Relaxed structures from a DFT study of S on P's site at the P core of the Lomer edge dislocation in GaP (F-43m)

They can include metastable forms and reference structures, such as a clean host or a free molecule. Learned potentials proposed many of the starting structures, and made any amorphous part.

The defect in the dipole's cell (Ga280P279S, charge +1), relaxed in r2SCAN:
560
Lattice="19.1433 -19.3605 -1.9294 19.1434 19.3605 1.9258 0 0 15.4207" pbc="T T T"
Ga 19.172 -17.305 -0.002
P 17.368 -15.87 -0.002
P 21.184 -15.923 -0.002
Ga 19.656 -11.773 -0.002
Ga 23.492 -11.808 -0.002
Ga 15.91 -11.669 -0.002
Ga 12.147 -11.502 -0.003
P 25.491 -10.458 -0.002
P 21.593 -10.389 -0.002
P 10.208 -10.254 -0.001
P 14.078 -10.261 -0.002
P 17.821 -10.337 -0.001
Ga 8.295 -6.413 -0.001
Ga 12.118 -6.413 -0.001
Ga 15.869 -6.311 -0.001
Ga 19.588 -6.223 -0.002
Ga 23.446 -6.209 0
Ga 27.377 -6.129 -0.001
Ga 31.327 -6.131 -0.002
P 10.206 -5.16 -0.001
P 6.459 -5.024 -0.001
P 13.954 -5.024 -0.001
P 17.655 -4.841 -0.002
P 21.465 -4.828 -0.002
P 25.355 -4.767 0
P 33.35 -4.776 -0.004
P 29.35 -4.656 -0.002
Ga 8.995 -1.19 -0.001
Ga 11.416 -1.19 -0.001
Ga 5.326 -0.792 0
Ga 15.085 -0.792 -0.002
Ga 1.473 -0.717 -0.001
Ga 18.937 -0.717 -0.003
Ga 22.815 -0.674 -0.006
Ga 35.88 -0.673 -0.005
Ga 26.755 -0.581 -0.01
Ga 31.939 -0.584 -0.007
Ga 27.701 2.626 1.832
P 18.782 -18.65 1.926
Ga 21.397 -14.556 1.925
Ga 17.586 -14.509 1.926
P 23.405 -13.204 1.925
P 19.543 -13.141 1.926
P 15.839 -12.995 1.926
Ga 10.207 -8.961 1.927
Ga 14.067 -8.967 1.926
Ga 17.822 -8.998 1.926
Ga 21.596 -9 1.925
Ga 25.482 -9.029 1.925
P 8.273 -7.704 1.927
P 12.141 -7.704 1.926
P 15.946 -7.626 1.926
P 19.688 -7.592 1.926
P 23.529 -7.613 1.925
P 27.417 -7.565 1.925
Ga 10.206 -3.881 1.927
Ga 6.577 -3.716 1.927
Ga 13.834 -3.717 1.927
Ga 17.459 -3.485 1.926
Ga 21.274 -3.457 1.925
Ga 25.211 -3.373 1.928
Ga 33.492 -3.385 1.924
Ga 29.367 -3.234 1.928
P 8.45 -2.428 1.927
P 11.961 -2.428 1.927
P 4.918 -2.13 1.927
P 15.493 -2.129 1.926
P 19.279 -2.066 1.925
P 23.135 -2.034 1.924
P 35.559 -2.035 1.923
P 27.152 -1.911 1.928
P 31.557 -1.938 1.919
Ga 7.857 1.829 1.927
Ga 12.553 1.83 1.926
Ga 3.886 2.01 1.928
Ga 16.525 2.01 1.925
Ga 20.381 2.055 1.923
Ga 24.157 2.113 1.909
Ga 34.535 2.117 1.919
Ga 31.019 2.577 1.897
P 10.206 2.982 1.927
P 5.988 3.328 1.927
P 14.424 3.328 1.926
P 18.371 3.437 1.926
P 22.187 3.489 1.925
P 25.742 3.766 1.936
P 32.955 3.775 1.922
P 29.37 4.123 1.933
Ga 8.268 7.412 1.927
Ga 12.146 7.412 1.927
Ga 16.065 7.551 1.926
Ga 19.902 7.586 1.926
Ga 23.649 7.692 1.924
Ga 27.412 7.86 1.922
P 10.207 8.88 1.927
P 14.066 8.9 1.926
P 17.966 8.968 1.926
P 21.737 9.022 1.926
P 25.48 9.099 1.925
Ga 16.114 13.146 1.926
Ga 19.968 13.137 1.926
Ga 23.687 13.05 1.925
P 18.091 14.531 1.927
P 21.901 14.518 1.926
Ga 19.172 -17.305 3.854
P 17.368 -15.87 3.854
P 21.184 -15.923 3.853
Ga 19.656 -11.773 3.853
Ga 23.492 -11.808 3.853
Ga 15.91 -11.669 3.855
Ga 12.147 -11.503 3.856
P 25.491 -10.459 3.853
P 21.593 -10.39 3.853
P 10.208 -10.254 3.855
P 14.078 -10.261 3.854
P 17.821 -10.338 3.854
Ga 8.295 -6.413 3.855
Ga 12.118 -6.413 3.854
Ga 15.869 -6.311 3.854
Ga 19.587 -6.224 3.853
Ga 23.444 -6.211 3.853
Ga 27.376 -6.132 3.853
Ga 31.329 -6.135 3.852
P 10.206 -5.16 3.854
P 6.459 -5.025 3.855
P 13.954 -5.025 3.854
P 17.654 -4.841 3.853
P 21.465 -4.829 3.853
P 25.353 -4.77 3.853
P 33.351 -4.777 3.852
P 29.352 -4.661 3.853
Ga 8.994 -1.19 3.854
Ga 11.416 -1.19 3.855
Ga 5.323 -0.793 3.855
Ga 15.085 -0.793 3.854
Ga 1.468 -0.718 3.855
Ga 18.938 -0.719 3.853
Ga 22.809 -0.683 3.853
Ga 35.868 -0.676 3.852
Ga 26.664 -0.614 3.853
Ga 31.932 -0.614 3.852
P 7.423 0.514 3.855
P 12.987 0.514 3.854
P 3.516 0.664 3.855
P 16.893 0.664 3.853
P 20.765 0.712 3.853
P 24.637 0.795 3.853
P 34.031 0.792 3.851
S 28.28 1.297 3.853
P 30.533 1.312 3.852
Ga 10.206 4.448 3.854
Ga 6.15 4.711 3.855
Ga 14.262 4.71 3.854
Ga 18.159 4.804 3.854
Ga 21.971 4.85 3.853
Ga 25.658 5.107 3.853
Ga 33.047 5.096 3.852
Ga 29.35 5.385 3.853
P 8.246 5.967 3.854
P 12.167 5.967 3.854
P 16.152 6.155 3.854
P 20.014 6.217 3.854
P 23.717 6.365 3.853
P 27.417 6.577 3.853
P 31.288 6.574 3.852
Ga 10.207 10.322 3.854
Ga 14.076 10.33 3.854
Ga 17.963 10.358 3.854
Ga 21.736 10.363 3.853
Ga 25.49 10.395 3.853
P 16.03 11.743 3.854
P 23.611 11.734 3.853
P 12.142 11.793 3.854
P 19.869 11.767 3.854
Ga 18.278 15.905 3.855
Ga 22.095 15.875 3.854
P 20.275 17.294 3.853
P 18.791 -18.65 5.782
Ga 21.397 -14.556 5.781
Ga 17.587 -14.509 5.782
P 23.406 -13.204 5.78
P 19.544 -13.141 5.781
P 15.84 -12.994 5.783
Ga 10.207 -8.962 5.783
Ga 14.067 -8.967 5.782
Ga 17.822 -8.998 5.782
Ga 21.596 -9 5.78
Ga 25.482 -9.029 5.78
P 8.273 -7.705 5.782
P 12.141 -7.705 5.782
P 15.946 -7.626 5.782
P 19.688 -7.592 5.781
P 23.529 -7.613 5.78
P 27.417 -7.565 5.78
Ga 10.206 -3.881 5.782
Ga 6.577 -3.716 5.782
Ga 13.834 -3.717 5.782
Ga 17.459 -3.485 5.781
Ga 21.274 -3.457 5.781
Ga 25.211 -3.372 5.777
Ga 33.492 -3.385 5.781
Ga 29.367 -3.233 5.777
P 8.45 -2.428 5.782
P 11.961 -2.428 5.782
P 4.918 -2.13 5.783
P 15.493 -2.129 5.782
P 19.279 -2.066 5.782
P 23.135 -2.034 5.782
P 35.559 -2.035 5.781
P 27.152 -1.911 5.778
P 31.557 -1.938 5.786
Ga 7.858 1.829 5.782
Ga 12.553 1.83 5.782
Ga 3.886 2.01 5.783
Ga 16.525 2.01 5.781
Ga 20.381 2.055 5.783
Ga 24.157 2.112 5.798
Ga 34.535 2.117 5.784
Ga 31.019 2.576 5.808
P 10.206 2.982 5.782
P 5.988 3.328 5.782
P 14.424 3.328 5.782
P 18.372 3.437 5.782
P 22.187 3.489 5.782
P 25.742 3.766 5.77
P 32.955 3.775 5.783
P 29.37 4.122 5.772
Ga 8.268 7.412 5.782
Ga 12.146 7.411 5.782
Ga 16.066 7.551 5.782
Ga 19.902 7.586 5.781
Ga 23.649 7.692 5.782
Ga 27.412 7.86 5.784
P 10.207 8.879 5.782
P 14.066 8.9 5.782
P 17.966 8.968 5.782
P 21.737 9.022 5.781
P 25.48 9.099 5.781
Ga 23.688 13.05 5.781
Ga 16.115 13.145 5.782
Ga 19.969 13.136 5.781
P 18.092 14.53 5.781
P 21.901 14.518 5.781
Ga 27.7 2.626 5.873
Ga 19.174 -17.304 7.709
P 17.369 -15.87 7.709
P 21.186 -15.922 7.708
Ga 19.657 -11.773 7.709
Ga 23.492 -11.808 7.708
Ga 15.91 -11.669 7.71
Ga 12.145 -11.506 7.711
P 25.491 -10.458 7.708
P 21.593 -10.389 7.708
P 10.207 -10.257 7.709
P 14.077 -10.263 7.709
P 17.821 -10.337 7.709
Ga 8.295 -6.414 7.71
Ga 12.118 -6.414 7.71
Ga 15.869 -6.311 7.709
Ga 19.588 -6.223 7.708
Ga 23.446 -6.209 7.706
Ga 27.377 -6.129 7.707
Ga 31.327 -6.131 7.707
P 10.206 -5.16 7.71
P 6.459 -5.025 7.71
P 13.953 -5.025 7.71
P 17.655 -4.841 7.709
P 21.465 -4.828 7.708
P 25.355 -4.767 7.706
P 33.35 -4.776 7.709
P 29.35 -4.656 7.707
Ga 8.995 -1.19 7.709
Ga 11.416 -1.19 7.71
Ga 5.326 -0.792 7.71
Ga 15.085 -0.792 7.709
Ga 1.473 -0.717 7.711
Ga 18.937 -0.717 7.71
Ga 22.815 -0.674 7.712
Ga 35.88 -0.674 7.709
Ga 26.755 -0.581 7.715
Ga 31.939 -0.583 7.711
P 7.425 0.514 7.71
P 12.986 0.514 7.709
P 3.52 0.664 7.711
P 16.891 0.664 7.709
P 20.763 0.71 7.71
P 24.646 0.781 7.716
P 34.052 0.783 7.709
P 28.239 1.27 7.713
P 30.48 1.283 7.715
Ga 10.206 4.448 7.71
Ga 6.151 4.711 7.71
Ga 14.262 4.711 7.709
Ga 18.159 4.805 7.71
Ga 21.97 4.851 7.712
Ga 25.657 5.094 7.713
Ga 33.048 5.096 7.714
Ga 29.353 5.37 7.716
P 8.246 5.967 7.71
P 12.166 5.967 7.71
P 16.151 6.155 7.709
P 20.013 6.218 7.709
P 23.72 6.361 7.706
P 27.418 6.567 7.705
P 31.286 6.57 7.707
Ga 10.207 10.322 7.709
Ga 14.076 10.33 7.709
Ga 17.963 10.357 7.709
Ga 21.736 10.362 7.709
Ga 25.49 10.394 7.709
P 16.03 11.743 7.71
P 23.611 11.734 7.708
P 12.142 11.793 7.71
P 19.869 11.767 7.709
Ga 18.278 15.905 7.708
Ga 22.095 15.875 7.709
P 20.275 17.294 7.709
P 18.791 -18.65 9.636
Ga 21.398 -14.555 9.636
Ga 17.587 -14.508 9.636
P 23.406 -13.203 9.636
P 19.545 -13.14 9.636
P 15.839 -12.996 9.637
Ga 10.206 -8.964 9.637
Ga 14.066 -8.968 9.636
Ga 17.823 -8.997 9.636
Ga 21.597 -8.999 9.635
Ga 25.483 -9.027 9.635
P 8.273 -7.706 9.637
P 12.14 -7.706 9.637
P 15.946 -7.627 9.637
P 19.689 -7.591 9.636
P 23.53 -7.612 9.634
P 27.417 -7.563 9.635
Ga 10.206 -3.881 9.637
Ga 6.577 -3.716 9.637
Ga 13.835 -3.716 9.637
Ga 17.459 -3.485 9.636
Ga 21.277 -3.455 9.637
Ga 25.215 -3.375 9.637
Ga 33.488 -3.378 9.636
Ga 29.356 -3.226 9.635
P 8.45 -2.428 9.637
P 11.962 -2.428 9.637
P 4.919 -2.13 9.638
P 15.493 -2.129 9.636
P 19.279 -2.066 9.637
P 23.137 -2.035 9.637
P 35.562 -2.036 9.635
P 27.148 -1.93 9.636
P 31.557 -1.932 9.636
Ga 7.859 1.83 9.637
Ga 12.552 1.83 9.637
Ga 3.888 2.01 9.638
Ga 16.524 2.01 9.637
Ga 20.381 2.057 9.638
Ga 24.164 2.119 9.643
Ga 34.535 2.118 9.637
Ga 27.699 2.574 9.642
Ga 31.006 2.573 9.642
P 10.206 2.983 9.637
P 5.989 3.329 9.637
P 14.423 3.328 9.637
P 18.37 3.438 9.637
P 22.187 3.489 9.638
P 25.755 3.765 9.635
P 32.948 3.768 9.636
P 29.352 4.114 9.636
Ga 8.268 7.412 9.637
Ga 12.146 7.412 9.637
Ga 16.065 7.551 9.637
Ga 19.902 7.586 9.637
Ga 23.65 7.689 9.636
Ga 27.413 7.853 9.636
P 10.207 8.88 9.637
P 14.066 8.9 9.637
P 17.965 8.968 9.637
P 21.738 9.02 9.635
P 25.481 9.096 9.635
Ga 23.688 13.049 9.636
Ga 16.114 13.146 9.637
Ga 19.968 13.136 9.636
P 18.091 14.531 9.636
P 21.901 14.518 9.636
Ga 19.174 -17.304 11.563
P 17.369 -15.87 11.563
P 21.186 -15.922 11.563
Ga 19.657 -11.772 11.563
Ga 23.492 -11.807 11.563
Ga 15.91 -11.669 11.563
Ga 12.146 -11.506 11.563
P 25.491 -10.457 11.563
P 21.594 -10.388 11.563
P 10.207 -10.257 11.565
P 14.077 -10.263 11.564
P 17.821 -10.337 11.564
Ga 8.295 -6.414 11.565
Ga 12.118 -6.414 11.564
Ga 15.869 -6.311 11.564
Ga 19.588 -6.223 11.564
Ga 23.445 -6.21 11.563
Ga 27.377 -6.129 11.563
Ga 31.326 -6.13 11.563
P 10.206 -5.16 11.565
P 6.459 -5.025 11.565
P 13.953 -5.025 11.564
P 17.654 -4.842 11.564
P 21.465 -4.829 11.564
P 25.352 -4.772 11.563
P 33.35 -4.775 11.563
P 29.351 -4.656 11.563
Ga 8.995 -1.19 11.565
Ga 11.416 -1.19 11.565
Ga 5.326 -0.792 11.565
Ga 15.085 -0.792 11.564
Ga 1.474 -0.717 11.566
Ga 18.937 -0.717 11.564
Ga 22.819 -0.672 11.564
Ga 35.879 -0.673 11.562
Ga 26.771 -0.578 11.563
Ga 31.932 -0.579 11.563
P 7.425 0.514 11.565
P 12.986 0.514 11.565
P 3.521 0.664 11.566
P 16.891 0.664 11.564
P 20.764 0.71 11.564
P 24.65 0.781 11.564
P 34.051 0.783 11.562
P 28.232 1.285 11.563
P 30.473 1.286 11.563
Ga 10.206 4.448 11.565
Ga 6.151 4.712 11.565
Ga 14.261 4.711 11.565
Ga 18.158 4.805 11.564
Ga 21.97 4.853 11.564
Ga 25.658 5.093 11.563
Ga 33.047 5.093 11.562
Ga 29.352 5.367 11.563
P 8.247 5.968 11.565
P 12.166 5.967 11.565
P 16.15 6.156 11.565
P 20.013 6.218 11.564
P 23.72 6.362 11.563
P 27.418 6.567 11.563
P 31.285 6.568 11.563
Ga 10.207 10.324 11.564
Ga 14.075 10.332 11.564
Ga 17.962 10.358 11.564
Ga 21.736 10.361 11.563
Ga 25.491 10.391 11.563
P 16.03 11.743 11.565
P 23.612 11.732 11.563
P 12.141 11.795 11.565
P 19.869 11.766 11.564
Ga 18.279 15.905 11.564
Ga 22.096 15.875 11.564
P 20.276 17.294 11.564
P 18.791 -18.65 13.491
Ga 21.397 -14.555 13.491
Ga 17.587 -14.508 13.49
P 23.406 -13.203 13.491
P 19.545 -13.141 13.491
P 15.84 -12.994 13.491
Ga 10.207 -8.962 13.491
Ga 14.067 -8.967 13.491
Ga 17.822 -8.997 13.491
Ga 21.597 -8.999 13.492
Ga 25.483 -9.027 13.491
P 8.273 -7.705 13.492
P 12.141 -7.704 13.492
P 15.946 -7.626 13.492
P 19.689 -7.591 13.491
P 23.53 -7.612 13.492
P 27.417 -7.563 13.491
Ga 10.206 -3.881 13.492
Ga 6.577 -3.717 13.492
Ga 13.835 -3.717 13.492
Ga 17.459 -3.485 13.491
Ga 21.277 -3.455 13.49
Ga 25.215 -3.375 13.489
Ga 33.488 -3.378 13.489
Ga 29.356 -3.226 13.491
P 8.45 -2.428 13.492
P 11.962 -2.428 13.493
P 4.919 -2.13 13.493
P 15.493 -2.129 13.491
P 19.279 -2.066 13.491
P 23.138 -2.035 13.49
P 35.562 -2.036 13.489
P 27.148 -1.93 13.49
P 31.556 -1.932 13.489
Ga 7.859 1.83 13.492
Ga 12.552 1.83 13.492
Ga 3.888 2.01 13.493
Ga 16.524 2.01 13.491
Ga 20.381 2.057 13.49
Ga 24.164 2.119 13.485
Ga 34.535 2.118 13.487
Ga 27.699 2.574 13.484
Ga 31.006 2.573 13.483
P 10.206 2.983 13.492
P 5.989 3.329 13.492
P 14.423 3.328 13.492
P 18.37 3.438 13.491
P 22.187 3.489 13.49
P 25.755 3.765 13.491
P 32.948 3.768 13.489
P 29.352 4.114 13.49
Ga 8.268 7.413 13.492
Ga 12.146 7.412 13.492
Ga 16.065 7.552 13.492
Ga 19.901 7.586 13.491
Ga 23.65 7.689 13.49
Ga 27.413 7.853 13.49
P 10.207 8.881 13.492
P 14.066 8.901 13.492
P 17.965 8.968 13.492
P 21.738 9.02 13.492
P 25.481 9.096 13.492
Ga 23.688 13.049 13.49
Ga 16.113 13.147 13.492
Ga 19.969 13.136 13.491
P 18.092 14.53 13.492
P 21.902 14.518 13.491
P 7.425 0.514 15.42
P 12.986 0.514 15.419
P 3.52 0.664 15.421
P 16.891 0.664 15.419
P 20.763 0.71 15.417
P 24.646 0.782 15.412
P 34.051 0.783 15.415
P 28.24 1.27 15.412
P 30.48 1.284 15.411
Ga 10.206 4.448 15.42
Ga 6.151 4.712 15.42
Ga 14.262 4.711 15.42
Ga 18.159 4.805 15.419
Ga 21.97 4.851 15.416
Ga 25.657 5.094 15.413
Ga 33.049 5.097 15.411
Ga 29.353 5.37 15.41
P 8.246 5.968 15.42
P 12.166 5.967 15.42
P 16.151 6.156 15.419
P 20.013 6.218 15.419
P 23.72 6.362 15.42
P 27.418 6.567 15.421
P 31.286 6.57 15.418
Ga 10.207 10.324 15.42
Ga 14.075 10.332 15.42
Ga 17.962 10.358 15.42
Ga 21.735 10.363 15.418
Ga 25.49 10.394 15.417
P 16.029 11.743 15.42
P 23.611 11.734 15.418
P 12.141 11.795 15.42
P 19.869 11.767 15.419
Ga 18.279 15.905 15.419
Ga 22.096 15.875 15.419
P 20.276 17.294 15.419
